dangling bond on twofold Hf-coordinated O with H added near the interface between amorphous HfO2 and a WS2 monolayer, 1.5 Å into the amorphous HfO2 from interface 2 / r²SCAN+rVV10 (remark: one site in one model; a lower structure may be missing; not checked against measurements) / binding energy (positive if bound) relative to interstitial H 5.6 Å into the amorphous HfO2 (Fermi level at the VBM of monolayer WS2): 0.63 eV / binding energy (positive if bound) relative to interstitial H 5.6 Å into the amorphous HfO2 (Fermi level at mid-gap of monolayer WS2): 0.63 eV / binding energy (positive if bound) relative to interstitial H 5.6 Å into the amorphous HfO2 (Fermi level at the CBM of monolayer WS2): 0.63 eV